Within mBEEF, Rh3Ga4 in R-3m, no. 166 is found to have a N(E) within ~0.4 eV of EF of 0.423 states/eV per atom.
Within DFT-LDA, a neutral gallium antisite on the yttrium site in YZn6Ga2 in P4/mmm, no. 123 (periodic cell with 36 atoms) is found to have a N(E) within ~0.4 eV of EF of 0.269 states/eV per atom.
A bromine substitutional on sulfur (6-fold site) in Nb3S4 in P6_3/m, no. 176 (substituted fraction x = 1/16) was studied in DFT (PBEsol), where its N(E) within ~0.4 eV of EF equals 0.390 states/eV per atom.
RuIr3 in Pm-3m, no. 221 was studied in hybrid DFT (HSE06), where its N(E) within ~0.4 eV of EF equals 0.671 states/eV per atom.
A neutral Zr-on-Co antisite in Zr4CoCu3 in Pmm2 (32-atom cell) was studied in hybrid DFT (HSE06), where its N(E) within ~0.4 eV of EF equals 0.757 states/eV per atom.
Mg3AgCu2 in P4/mmm was studied in DFT-LDA, where its N(E) within ~0.4 eV of EF equals 0.285 states/eV per atom.
Within DFT (PBEsol), a neutral antimony antisite on the tellurium site in USbTe in P4/nmm, no. 129 (periodic cell with 24 atoms) is found to have a N(E) within ~0.4 eV of EF of 2.152 states/eV per atom, a degree of spin polarisation around EF of 85.16 %, a M_tot per cell of 19.41 Bohr magnetons and a maximum atom-resolved spin moment of 2.267 Bohr magnetons.
Within BEEF-vdW, a zirconium substitutional on tantalum in Ta2NbB6 in P-31m, no. 162 (substituted fraction x = 1/6) is found to have a N(E) within ~0.4 eV of EF of 0.317 states/eV per atom.
A platinum substitutional on gold (next to 2 Al, 7 Au and 1 Sr) in SrAu10Al2 in P-1, no. 2 (substituted fraction x = 1/20) was studied in DFT (r2SCAN), where its N(E) within ~0.4 eV of EF equals 0.252 states/eV per atom.
Within DFT-LDA, YAuSi in P63/mmc is found to have a N(E) within ~0.4 eV of EF of 0.474 states/eV per atom.
Within MS-B86bl, an antimony substitutional on sulfur in Sc2CS in P6_3/mmc, no. 194 (substituted fraction x = 1/8) is found to have a N(E) within ~0.4 eV of EF of 0.117 states/eV per atom.
Within vdW-DF-cx, an iron substitutional on rhodium in RhPdZnAl in P4mm, no. 99 (substituted fraction x = 1/8) is found to have a N(E) within ~0.4 eV of EF of 0.312 states/eV per atom.
ScTiNi4Ga2 in Amm2, no. 38 was studied in hybrid DFT (HSE06), where its N(E) within ~0.4 eV of EF equals 0.510 states/eV per atom.
A zinc substitutional on silver in PdAg3 in P6_3/mmc, no. 194 (substituted fraction x = 1/18) was studied in hybrid DFT (HSE06), where its N(E) within ~0.4 eV of EF equals 0.204 states/eV per atom.
Pt2CuAl3 in P-4m2, no. 115 was studied in optPBE-vdW, where its N(E) within ~0.4 eV of EF equals 0.386 states/eV per atom.
Within DFT (PBEsol), a neutral vacancy on the aluminum sublattice (site 1 of 2) in TiAl3N4 in I4/mmm, no. 139 (periodic cell with 40 atoms) is found to have a N(E) within ~0.4 eV of EF of 0.206 states/eV per atom.